DFT results

TiHf₂N₃ (Immm) by r2SCAN meta-GGA → total magnetic moment per atom 0.00 μB/atom
Pa₉CeO₂₀ (P1̄) by r2SCAN meta-GGA → avg. Bader charge (Ce) 2.13 e, avg. Bader charge (Pa) 2.73 e, avg. Bader charge (O) -1.33 e
Y2TaPt4Ga3 (P-4m2) by r2SCAN meta-GGA → atomic volume 18.6 Å³ per atom
ordered SrMg₁.₅Zn₀.₅Sn₂ (P4̄m2) by r2SCAN meta-GGA → real part of the dielectric function at 633 nm 13, ε2 at 633 nm 18
Ra2CaPtO6 (Fm-3m) by r2SCAN meta-GGA → size of the spin moment per platinum atom with spin-orbit interaction included 0.54 Bohr magnetons, size of the spin moment per oxygen atom with spin-orbit interaction included 0.16 Bohr magnetons, net μ_spin (SOC) 1.82 μB per formula unit
BaLa2S4 (I-42d) by r²SCAN+rVV10 shifted to the HSE06 gap → index of refraction at 589 nm for light polarized perpendicular to the c-axis 2.69, real part of the refractive index for E ∥ c at 589 nm 2.67
Th₂TlCs₃Te₆ (C2/m) by r²SCAN+rVV10 → hole effective mass at 5° from the normal to the ab plane 0.79 mₑ, hole effective mass along the b axis 0.87 mₑ, hole effective mass at 5° from the a axis 4.7 mₑ
FeCsO₂ (Fd3̄m) by r²SCAN+U shifted to the HSE06 gap → photon energy hν at the 10 per micron onset of direct absorption 5.07 eV, direct absorption coefficient at 589 nm 0.00 per μm, ideal solar cell efficiency η (thickness L = 0.5 μm, direct absorption) 0.0 %
SnMnF₄ (I4₁md) by HSE06 hybrid DFT → calculated electronic band gap 4.61 eV
La2RhPd3P4 (P-4m2) by r2SCAN meta-GGA → perceptual lightness L* 73, CIELAB a* 0.00, CIELAB b* 1, CIE 1976 a,b chroma 1
Mn₂SrBa₄O₉ (P321) by r²SCAN+U → hole effective mass in the ab plane 20 mₑ, effective mass of holes in the c direction 3.6 mₑ
RhCo₄Ti (F4̄3m) by r2SCAN meta-GGA → Js 1.09 T, electron spin polarisation at εF -37 %
Rb2LiVI6 (C2/m) by r²SCAN+U+rVV10 → mean atomic spin moment of vanadium including its induced spin density 2 Bohr magnetons
CeRbCsBr₆ (P3̄1c) by r²SCAN+rVV10 → NN Ce–Br separation 2.79 Å, NN Rb–Br separation 3.44 Å, NN Cs–Br separation 3.55 Å
GaFe₂Sr₃O₉ (P3̄m1) by r²SCAN+U → maximum ρλ over the transport axes 56.4 ×10⁻¹⁶ Ω m², current spin polarization 78 %
Ga₁₀CuLa₂ (I4/mmm) by r2SCAN meta-GGA → EFG tensor eigenvalue Vzz for La 2.21 ×10²¹ V/m², asymmetry parameter of the electric field gradient at La 0.00, La quadrupolar coupling magnitude 11.0 MHz, highest ν_NQR(La) 2.35 MHz, EFG tensor eigenvalue Vzz for Cu 0.49 ×10²¹ V/m², asymmetry parameter of the electric field gradient at Cu 0.00